Formula	Case	Theory	Remark	Mean bond distance of the stretching bonds [Å]
Q³ α-cristobalite SiO2(101) surface (4.9 SiOH nm⁻²)	band of the O-H stretch of weakly hydrogen-bonded OH bonded to Si (the higher in wavenumber of 2 such; one mode per cell) at the reacting site after the step Zn-O-H* + HfCl4 → Zn-O-HfCl3* + HCl (earlier: ZnMe2 binds at O-H and loses Me as CH4, then H2O replaces the grafted group's Me with OH, releasing CH4), cell area 1.6 nm²	GGA-PBEsol	the product may have lower forms	0.976